Simulation summary

Q: What does HISS give for interstitial O in amorphous Ga-Zn oxide (Ga:Zn = 5:1) (at a site where it rests at charge 0 as a peroxide ion, with O bonded to Ga at 1.90 Å, and O bonded to Ga at 1.92 Å, Ga at 2.01 Å, Fermi level at the conduction band minimum, against ½O2) (remark: a learned potential made the glass; not checked against measurements, and a related check on crystals missed; one site in one model)?
A: The formation energy (charge 0) is 1.24 eV and the formation energy (charge -2) is -2.80 eV.

Q: What does PBE0-D3(BJ) on r2SCAN+rVV10 geometries give for the reaction Si-H + H2S → Si-SH + H2 of one molecule with one Si-H bond in a-SiCN:H with 39 at.% H (modeled as Si$_{36}$N$_{22}$C$_{28}$H$_{54}$) (scissile bond 1.49 Å, one site picked for a low-lying TS, Si reaction center bound to 1 H, 2 N and 1 C, departing H bound to 1 Si) (remark: the same calculation in r2SCAN+rVV10 missed its lab check on reaction energies; the glass is a bond-switching model)?
A: The reaction energy (from the free gas and the empty glass, with the by-product removed to the gas, negative if favourable) is -0.64 eV.